At the ωB97M-V/SMD//B3LYP-D4 level, Si-H bond cleavage in SiF3-H by HF in the presence of H3O⁺ in water (1 M pre-complexed etchant, +3 explicit H2O, associative route) (remark: this method missed its lab check) shows a maximum Gibbs energy rise from the reactants or any minimum to a later transition state at 25 °C of 71.9 kJ/mol and a log10 of the per-bond transition state theory rate in s⁻¹ at 25 °C with 1 M preformed etchant complex of 0.2.

According to r²SCAN with semicore states, an O atom (bonded to 2 In, 1 Ga and 1 Zn at 1.89 to 2.43 Å) in amorphous In-Ga-Zn oxide (In:Ga:Zn = 2:3:1) (defect-free, quenched sample 8) (remark: such values missed their lab check; a learned potential made the glass) has a ¹⁷O quadrupole coupling C_Q (eQV_zz/h) of -1.68 MHz.

At the HISS level, an H-occupied O vacancy in amorphous In-Mg oxide with In:Mg = 5:1 (EF − E_CBM = 0, vs. ½O2 and ½H2) (remark: a learned potential made the glass; not checked against measurements; only 6 of 12 sites gave a value; some of its traps are shallow in r2SCAN, and may ionise in a larger cell) shows a standard deviation of the defect formation energy across sites (q = -1) of 0.88 eV.

According to rev-vdW-DF2, Si on Se's site in free-standing monolayer PdSe2 (pentagonal) (remark: such values missed their lab check) has a trap level Et − Ev (0/-) of 1.60 eV, a trap depth Ec − Et (0/-) of -0.21 eV and an ε(0/-1) − E_vac of -4.00 eV.

According to ωB97M-V//r²SCAN+rVV10, the reaction La(NH2)* + Cl* + NH3(g) → La(NH2)2* + HCl(g) at a top La atom (originally bonded to 8 Cl) on (10-10) surface of LaCl3 (1.96 nm² surface cell) (remark: not checked against measurements) has an energy of reaction for ligand uptake of 1.33 eV.

According to hybrid DFT (HSE06), C on O's site with added H near the interface of amorphous HfO2 on amorphous InGaZnO4 (0.9 Å into the amorphous InGaZnO4 from interface 1) (remark: one site in one model) has a net spin magnetic moment in charge state 0 of 1 Bohr magnetons and a largest Hirshfeld-projected spin on any one atom, an C atom, charge state 0 of 0.61 Bohr magnetons.

According to HSE06 on r²SCAN+rVV10 geometries, polar orthorhombic (Pca21) Hf0.5Zr0.5O2 with Zn on 3.12% of the cation sites and compensating vacancies on 1.56% of the O sites ((001) film at -2% biaxial strain, one quasi-random Zr16Hf15ZnO63 cell, uniform polarization reversal with oxygen crossing the cation planes, through Pbcm) (remark: not checked against measurements) has a ferroelectric switching barrier of 147.4 meV per formula unit.

According to RPBE, B in the Σ19 (331)[1-10] symmetrical tilt grain boundary of fcc Cu (segregant areal density 0.9 nm^-2) (remark: the same calculation in r2SCAN missed its lab check) has a strongest-binding-site segregation energy, relative to the most stable site in bulk Cu (negative if bound) of -1.29 eV.

At the DFT (r2SCAN) level, a Ga atom (bonded to 4 O; 2.35 Å from the defect) at an O vacancy holding two H (charge +2; as one H on metal and a hydroxyl; the missing O was bonded to 2 Ga and 1 Zn; nearest metals Ga at 1.7 Å, Zn at 2.0 Å, Ga at 2.5 Å, Zn at 2.9 Å and Ga at 3.1 Å) in amorphous Ga-Zn-O with Ga:Zn = 2:1 (remark: not checked against measurements; a learned potential made the glass; includes a lasting rearrangement of the glass; without the cell's charged background, about 0.2 eV higher per unit of positive charge; with the core hole its sign may differ) shows an initial-state contribution to the Ga 1s binding energy shift from the average over Ga atoms in the defect-free film of 0.07 eV and a change in the atom's initial-state Ga 1s binding energy on introducing the defect of 0.42 eV.

At the HSE06 on r²SCAN geometries level, C-doped InAlP2 (P-4m2, 1.4×10²¹ cm⁻³, 12.5% of In sites substituted) (ordered alloy host, neutral periodic dopants, undoped r2SCAN lattice kept, Wyckoff site symmetry m, no SOC) (remark: not checked against measurements; another form is close in energy, and other methods may prefer it; one dopant per cell can't show mixed charge states) shows a number of itinerant carriers in the host bands per dopant of 0.00.

According to TASK on r²SCAN+rVV10 geometries, a shorted capacitor of polar (Pca21) HfO2 (111) between Ru(0001) electrodes (6 cation planes thick, hcp Ru strained to fit the film, abrupt single-domain model, polarization counted from cubic fluorite, with 1/2 O added for each outermost cation at its top interface, polarized toward the top interface) (remark: the same calculation in HSE06 missed its lab check) has an electron injection barrier at the electrode from which the polarization points away of 2.73 eV, an n-type Schottky barrier with polarisation pointing towards the interface of 3.37 eV, a depth of the valence-band maximum below the electrode Fermi level (P away from the interface) of 3.14 eV and a Schottky barrier for holes ΦBp (P toward the contact) of 2.51 eV.

According to DFT (r2SCAN), an O atom (bonded to 3 Ga; 3.97 Å from the defect) (the higher in shift of 2 such) at interstitial H (charge -1; as a hydroxyl; nearest metals Ga at 2.4 Å, Ga at 2.6 Å, Ga at 2.6 Å, Ga at 2.7 Å and Ga at 2.8 Å) in amorphous Ga2O3 (remark: not checked against measurements; a learned potential made the glass; metals trap two of the electrons; includes a lasting rearrangement of the glass; without the cell's charged background, about 0.2 eV higher per unit of positive charge; with the core hole its sign may differ) has an initial-state contribution to the O 1s binding energy shift from the average over O atoms in the defect-free film of 0.95 eV and a change in the atom's initial-state O 1s binding energy on introducing the defect of 0.45 eV.